DFT results

r2SCAN+rVV10 run on rhombohedral Rb₆OCl₃ [#167] finished: magnitude of e²qQ/h at the O site = 0.181 MHz, highest NQR transition frequency for O = 0.054 MHz, main component Vzz of the EFG tensor at Cl = -0.59 ×10²¹ V/m², chlorine electric field gradient (EFG) asymmetry parameter = 0.28, magnitude of e²qQ/h at the Cl site = 1.16 MHz, highest NQR transition frequency for Cl = 0.586 MHz
HSE run on chalcopyrite CuBSe₂, Br_Se defect finished: E(1+/0) - E_VBM = 1.16 eV, E_CBM - E(1+/0) = 1.23 eV, E(0/1-) - E_VBM = 1.85 eV, E_CBM - E(0/1-) = 0.54 eV
r2SCAN+rVV10 run on triclinic C₂₄H₂₆N₄ [#2] finished: mean net atomic charge of C from Bader analysis = 0.16 e, mean net atomic charge of H from Bader analysis = 0.05 e
r²SCAN run on tetragonal HfPd₅Al₄ [#123] finished: main component Vzz of the EFG tensor at Hf = -8.36 ×10²¹ V/m², magnitude of e²qQ/h at the Hf site = 681 MHz, highest NQR transition frequency for Hf = 146 MHz
DD-RSH-CAM run on monoclinic Cu₂HgSiTe₃Se [#8], Cr_Cu defect finished: E(1+/0) - E_VBM = 0.70 eV, E_CBM - E(1+/0) = 0.19 eV
r2SCAN+SOC run on tetragonal CaFeSi [#129] finished: iron orbital moment m_orb for S ∥ c = 0.053 Bohr magnetons, orbital moment μL of Fe with magnetisation parallel to [1 1̄ 0] = 0.052 Bohr magnetons
r2SCAN+SOC run on rhombohedral Bi₂Sb₂Te₃Se₃ [#160], electron transport (remark: The undoped crystal's own electrons and holes change the coefficient by 10 μV/K or more up to 10¹⁹ per cm³ at 300 K, up to 10¹⁹ at 600 K and up to 10²⁰ at 900 K, and the second set's often at heavier doping and lower temperature too. Those values, of which some even have their sign reversed, hang on the gap, and on giving electrons and holes the same relaxation time. r2SCAN usually makes a gap too narrow. HSE06 gives these bands a gap of 0.06 eV) finished: peak thermoelectric power factor per relaxation time at 300 K for a thermopower magnitude of 100 μV/K or more = 2.5 ×10¹⁰ W/(m K² s), peak thermoelectric power factor per relaxation time at 600 K for a thermopower magnitude of 100 μV/K or more = 3.3 ×10¹⁰ W/(m K² s), peak thermoelectric power factor per relaxation time at 900 K for a thermopower magnitude of 100 μV/K or more = 15 ×10¹⁰ W/(m K² s)
r2SCAN shifted to the HSE06 gap run on triclinic Ba₂Cu₃MgF₁₄ [#2] finished: optical absorption coefficient for vertical transitions at a wavelength of 589 nm = 50 per μm, ideal solar cell efficiency η (thickness L = 0.5 μm, direct absorption) = 16.7 %
HSE06+SOC run on YZnGe [P63/mmc], electrons finished: largest ratio of power factor to scattering time at 300 K = 1.0 ×10¹⁰ W/(m K² s)
r²SCAN run on BaMgF4 [Cmc21] finished: αa (300 K) = 17.4 ppm/°C, linear thermal expansion coefficient αb at 300 K = 22.0 ppm/°C, axial thermal expansivity αc at 300 K = 12.3 ppm/°C
r2SCAN with HSE06 band edges run on tetragonal BaTiO₃ [#99], Naᵢ defect (remark: By its imaginary polar vibration the perfect crystal would distort at 0 K, and these numbers are for the undistorted form) finished: E(1+/0) - E_VBM = 3.31 eV
r²SCAN run on monoclinic YScZr [#12] finished: main component Vzz of the EFG tensor at Zr = 4.11 ×10²¹ V/m², zirconium electric field gradient (EFG) asymmetry parameter = 0.08, magnitude of e²qQ/h at the Zr site = 17.5 MHz, highest NQR transition frequency for Zr = 5.24 MHz
r²SCAN run on YAuSi2 [Cmcm], 197Au Mössbauer spectrum finished: nuclear quadrupole splitting of Au = -1.00 mm/s, main component Vzz of the EFG tensor at Au = -8.79 ×10²¹ V/m², gold electric field gradient (EFG) asymmetry parameter = 0.67
r²SCAN run on tetragonal FeCo₂AuN [#123], 197Au nuclear gamma resonance (NGR) spectrum finished: nuclear quadrupole splitting of Au = 0.23 mm/s, main component Vzz of the EFG tensor at Au = 2.14 ×10²¹ V/m², gold electric field gradient (EFG) asymmetry parameter = 0.00
r²SCAN run on YZr5 [P-62m] finished: electron population outside the atomic regions per formula unit = 0.05
r²SCAN run on orthorhombic Ca₂AuZn [#38], 197Au nuclear gamma resonance (NGR) spectrum finished: nuclear quadrupole splitting of Au = 1.94 mm/s, main component Vzz of the EFG tensor at Au = 17.1 ×10²¹ V/m², gold electric field gradient (EFG) asymmetry parameter = 0.66